[PBEsol] uncovered (110) face of molybdenum, band of the rock of CH3 bonded to Si (mixed with the rock of CH3 bonded to Mo and Si; the lower in wavenumber of 2 such; one mode per cell) at the reacting site after the step SiHMe3 → SiMe3* + H*, lateral cell size 1.1 nm² (remark: such values missed their lab check in r2SCAN+rVV10; the product may have lower forms): harmonic wavenumber = 701 cm-1
[PBEsol] (101) surface of α-cristobalite SiO2 with 4.9 Q³ silanols/nm², band of the Mo-C stretch of CH2 bonded to C and Mo (one mode per cell) at the reacting site after the step O-MoCl4* + BEt3 → O-MoEtCl3* + BEt2Cl (earlier: MoCl5 binds at O-H and loses Cl as HCl), lateral cell size 1.6 nm² (remark: such values missed their lab check in r2SCAN+rVV10; the product may have lower forms): harmonic wavenumber = 511 cm-1
[r2SCAN+rVV10] diamond(111), with one H on each top C atom, band of the rock of CH3 bonded to N (mixed with the antisymmetric N-C stretch of CH3 bonded to N; the 3rd highest in wavenumber of 4 such; 6 modes per cell) at the reacting site after the step C-H* + Hf(NMe2)4 → C-Hf(NMe2)3* + HNMe2, 0.9 nm² cell (remark: the product may have lower forms): harmonic wavenumber (intensity-weighted mean) = 1076 cm-1, harmonic wavenumber with D in place of H = 828 cm-1
[rev-vdW-DF2] hydroxylated (0001) surface of α-Al2O3 at a bridging OH coverage of 15.3 nm⁻², band of the C-C stretch of CH2 bonded to C and Ru (mixed with the umbrella of CH3 bonded to C; scissor of CH2 bonded to C and Ru; the higher in wavenumber of 2 such; one mode per cell) at the reacting site after the step Ru(dmbd)(CO)3 → Ru(dmbd)(CO)2* + CO (dmbd = 2,3-dimethylbutadiene), lateral cell size 1.4 nm² (remark: such values missed their lab check in r2SCAN+rVV10; the product may have lower forms): harmonic wavenumber = 1313 cm-1
[PBEsol] β-Si3N4(0001) with surface densities of 6.0 nm⁻² for NH2 and 6.0 nm⁻² for NH, band of the symmetric N-H stretch of NH2 bonded to Si (one mode per cell) at the reacting site after the step Ru(dmbd)(CO)3 → Ru(dmbd)(CO)2* + CO (dmbd = 2,3-dimethylbutadiene), lateral cell size 1.5 nm² (remark: such values missed their lab check in r2SCAN+rVV10; the product may have lower forms): harmonic wavenumber = 3391 cm-1
[r2SCAN+rVV10] AlN(10-10) fully covered with Al–OH and N–H groups (one adsorbate per top-layer Al or N), band of the bend of NH bonded to three Al (the 3rd highest in wavenumber of 3 such; 2 modes per cell) at the reacting site after the step O-H* + MoO2Cl2 → O-MoO2Cl* + HCl, lateral cell size 0.9 nm² (remark: the product may have lower forms): harmonic wavenumber (intensity-weighted mean) = 894 cm-1
[HSE06 at r2SCAN's lattice] indium phosphide, P_In-P_In pair, charge -2, C1 symmetry, local vibrational mode: the 2nd highest of 10 found about its light atoms (remark: further local modes may be missing): harmonic wavenumber (64-site cell, one k-point) = 477 cm-1
[r2SCAN+rVV10] bare Ru(0001), loss peak (mostly the symmetric C-H stretch of CH3 bonded to Al) in the infrared difference spectrum (after less before, reacting groups only, field normal to the surface, 20 cm-1 line width) of the step AlMe2* → AlMe* + Me* (earlier: AlMe3 monomer dissociates at its bond to Me), 1.0 nm² cell (remark: such values missed their lab check in r2SCAN+rVV10; one Me had left the Al atom beforehand, which the equation doesn't show; other bonds also changed, which the equation doesn't show; the product may have lower forms): harmonic wavenumber = 3003 cm-1
[r²SCAN] zinc blende ZnS [F-43m, cubic], H_i-H_i pair, charge 0, D2d symmetry, local vibrational mode: the highest of 4, mainly a stretch of H-H: harmonic wavenumber = 4262 cm-1, harmonic wavenumber (64-site cell, one k-point) = 4284 cm-1, harmonic wavenumber (D in place of H at both of the defect's H) = 3015 cm-1
[RPBE at r2SCAN's lattice] rhombohedral lanthanum aluminate [R-3c, rhombohedral], N_O-V_Al pair, charge +2, C1 symmetry, local vibrational mode: the highest of 3 found about its light atoms (remark: its lab check passed, but had no case like this): harmonic wavenumber = 1201 cm-1
[r2SCAN+rVV10] hydroxylated monoclinic HfO2(001), with 7.6 bridging OH per nm², band of the O-H stretch of weakly hydrogen-bonded OH bonded to two Hf (the higher in wavenumber of 2 such; one mode per cell) at the reacting site after the step O-H* + (O)2HfCl2* → (O)3HfCl* + HCl (earlier: HfCl4 binds at O-H and loses Cl as HCl, then the grafted group loses Cl as HCl to another O-H; one surface proton had also moved), 1.1 nm² cell (remark: such values missed their lab check in r2SCAN+rVV10; the product may have lower forms): harmonic wavenumber = 3722 cm-1, harmonic wavenumber with D in place of H = 2710 cm-1
[r2SCAN+rVV10] H-terminated Si(100)-(2×1) (one H per dimer atom), band of the C-C stretch of CH bonded to two C and Ru (the lower in wavenumber of 2 such; one mode per cell) at the reacting site after the step Si-H* + RuCp2 → Si-Ru(C5H5)* + CpH, lateral cell size 1.2 nm² (remark: the product may have lower forms): harmonic wavenumber = 1120 cm-1, harmonic wavenumber with D in place of H = 1063 cm-1
[rev-vdW-DF2] fluorinated wurtzite ZnO(10-10), with 11.9 F per nm², band of the antisymmetric Zn-O stretch of O bonded to four Zn (8 modes per cell), lateral cell size 1.3 nm² (remark: such values missed their lab check in r2SCAN+rVV10): harmonic wavenumber (intensity-weighted mean) = 498 cm-1
[r2SCAN+rVV10] GaN(0001), with OH on three in four of the top Ga atoms and H2O on the rest, band of the O-H stretch of OH bonded to Ga (2 modes per cell), 1.0 nm² cell (remark: the slab has an unscreened polarization field): harmonic wavenumber (intensity-weighted mean) = 3751 cm-1, anharmonic wavenumber (Morse estimate) = 3563 cm-1, harmonic wavenumber with D in place of H = 2730 cm-1
[rev-vdW-DF2] uncovered (111) face of aluminum, band of the rock of CH3 bonded to N (the 3rd highest in wavenumber of 4 such; 2 modes per cell) at the reacting site after the step SiMe3(NMe2) → SiMe3* + NMe2*, lateral cell size 1.1 nm² (remark: such values missed their lab check in r2SCAN+rVV10; the product may have lower forms): harmonic wavenumber (intensity-weighted mean) = 1050 cm-1
[r2SCAN+rVV10] uncovered (111) face of copper, band of the antisymmetric deformation of CH3 bonded to Si (mixed with the antisymmetric deformation of CH3 bonded to N; umbrella of CH3 bonded to N; 7 modes per cell) at the reacting site after the step SiMe3(NMe2) → SiMe3* + NMe2*, lateral cell size 0.9 nm² (remark: such values missed their lab check in r2SCAN+rVV10; the product may have lower forms): harmonic wavenumber (intensity-weighted mean) = 1431 cm-1, harmonic wavenumber with D in place of H = 1033 cm-1
[RPBE at r2SCAN's lattice] cubic Y2O3 [Ia-3], Al on Y's site next to Al on Y's site, charge 0, C1 symmetry, local vibrational mode: the highest of 3, mainly a stretch of O-Al (remark: its lab check passed, but had no case like this; the structure may be metastable in r2SCAN): harmonic wavenumber = 642 cm-1
[r²SCAN] rutile tin dioxide [P4_2/mnm, tetragonal], N_O-N_O pair, charge -1, Cs but nearly C2h symmetry, local vibrational mode: the 2nd highest of 2, mainly a stretch of Sn-N (remark: its lab check passed, but had no case like this; may lie within the host's longitudinal optical band): harmonic wavenumber = 795 cm-1, harmonic wavenumber (¹⁸O in place of ¹⁶O at a nearby O) = 790 cm-1
[RPBE at r2SCAN's lattice] BN [F-43m], Mg on B's site next to interstitial H, charge -2, Cs symmetry, local vibrational mode: the 3rd highest of 3, a bend or wag of H across its bond to B: harmonic wavenumber = 1740 cm-1
[r²SCAN] alpha-tin monoxide [P4/nmm, tetragonal], V_O-H_i pair, charge +1, Cs but nearly D2d symmetry, local vibrational mode: the 3rd highest of 3 (remark: its lab check passed, but had no case like this; the H fills the vacancy; less sure, as it changed much in a smaller cell; may lie within the host's longitudinal optical band): harmonic wavenumber = 549 cm-1
[PBEsol] (0001)-oriented hexagonal La2O3 with a hydroxylated surface (OH coverage: 10.0 nm⁻²), band of the O-H stretch of OH bonded to three La (the lower in wavenumber of 2 such; one mode per cell) at the reacting site before the step O-H* + MoO2Cl2 → O-MoO2Cl* + HCl, lateral cell size 1.2 nm² (remark: such values missed their lab check in r2SCAN+rVV10; one of several forms of this termination): harmonic wavenumber = 3658 cm-1
[PBEsol] hydroxylated anatase TiO2(001) with 4.7 terminal OH groups per nm², band of the bend of OH bonded to Ti (mixed with the torsion of OH bonded to Ti; the highest in wavenumber of 4 such; 2 modes per cell), lateral cell size 1.3 nm² (remark: such values missed their lab check in r2SCAN+rVV10; the real surface's full reconstruction is left out): harmonic wavenumber (intensity-weighted mean) = 1059 cm-1
[PBEsol at r2SCAN's lattice] monoclinic ZrO2 [P21/c], Ca on Zr's site next to Si on Zr's site, charge -2, C1 symmetry, local vibrational mode: the 2nd highest of 3 (remark: its lab check passed, but had no case like this): harmonic wavenumber = 842 cm-1
[r2SCAN+rVV10] amorphous InGaZnO4 with 6.9 OH per nm², band of the symmetric Si-C stretch of CH3 bonded to Si (one mode per cell) at the reacting site after the step O-H* + SiMe3(NMe2) → O-SiMe3* + HNMe2, 1.2 nm² cell (remark: such values missed their lab check in r2SCAN+rVV10; one small patch, and a learned potential made the glass; the product may have lower forms): harmonic wavenumber = 632 cm-1
[r2SCAN+rVV10] Si0.5Ge0.5(100) in which the dimer Si carries OH and the dimer Ge carries H, alternating sides along the row, gain peak (mostly the symmetric C-H stretch of CH3 bonded to N; the lower in wavenumber of 2 such) in the infrared difference spectrum (after less before, reacting groups only, field normal to the surface, 20 cm-1 line width) of the step O-H* + Hf(NMe2)4 → O-Hf(NMe2)3* + HNMe2, lateral cell size 1.2 nm² (remark: one random arrangement of the alloy; the product may have lower forms): harmonic wavenumber = 2902 cm-1
[HSE06 at r2SCAN's lattice] gallium arsenide, Ga_As-Si_As pair, charge -1, Cs symmetry, local vibrational mode: the highest of 3 (remark: the structure may be metastable in r2SCAN): harmonic wavenumber (64-site cell, one k-point) = 398 cm-1
[r²SCAN] α-quartz germanium dioxide, V_O-H_i pair, charge +1, C1 symmetry, local vibrational mode: the 2nd highest of 4, a bend or wag of H across its bond to O: harmonic wavenumber = 1262 cm-1, harmonic wavenumber (¹⁸O in place of ¹⁶O at an O 1.00 Å from the defect's H) = 1257 cm-1
[rev-vdW-DF2] Ir(111), with a quarter layer of O in fcc hollows (2×2), band of the symmetric C-H stretch of CH2 bonded to C and Ir (one mode per cell) at the reacting site after the step Pt(MeCp)Me3 → C9H15Pt* + H* (Pt(MeCp)Me3 dissociates at a C-H bond of the ring's methyl), 1.0 nm² cell (remark: such values missed their lab check in r2SCAN+rVV10; the product may have lower forms): harmonic wavenumber = 2959 cm-1
[RPBE at r2SCAN's lattice] ordered Hf0.5Zr0.5O2 [Pc, monoclinic], Ga_Hf-Si_Hf pair, polar orthorhombic phase, Hf and Zr in alternate (001) planes, charge -1, C1 symmetry, local vibrational mode: the highest of 3, mainly a stretch of O-Si (remark: its lab check passed, but had no case like this): harmonic wavenumber = 880 cm-1